First-principles data

[PBEsol on r2SCAN+rVV10 geometries] free-standing α-PbO2-type (Pbcn) TiO2(001) slab with 6 cation layers, Miller indices referred to a 4.5 × 5.5 × 4.9 Å cell, 2×1 surface cell, 3 H2O adsorbed per 50 Å² cell on each surface (remark: not checked against measurements; these methods wrongly put other TiO2 phases below rutile): energy with respect to bulk rutile (P42/mnm) and gas-phase H2O at 0 K = -34.4 meV per cation, relative energy of the corresponding bulk phase (bulk rutile, P42/mnm, taken as zero) = -23.0 meV per cation